Calculated properties

When the band of the antisymmetric C-H stretch of CH3 bonded to Si (4 modes per cell) at the reacting site after the step O-H* + SiMe3(OEt) → O-SiMe2(OEt)* + CH4 on SiO2(101) (α-cristobalite, 4.9 single silanols/nm²) (A_cell = 1.6 nm²) is calculated with rev-vdW-DF2 (remark: such values missed their lab check in r2SCAN+rVV10; the product may have lower forms), the harmonic wavenumber (intensity-weighted mean) is 3019 cm-1.